Computed values

triclinic C7H10BrNO4S (P-1) by r2SCAN+rVV10 → energy above hull (E_hull) 186 meV/atom, cohesive energy 4.54 eV per atom, mass density 1.95 g cm⁻³